DFT results

Crystal	System	Theory	Remark	C_Q(¹⁷O) [MHz]	Quadrupolar asymmetry parameter ηQ
a-InGaZnO4 (low density, 5.53 g/cc)	O atom (bonded to 1 In and 2 Ga at 1.82 to 2.10 Å), defect-free, melt-quenched sample 8	DFT-r2SCAN	such values missed their lab check; a learned potential made the glass	5.53	0.46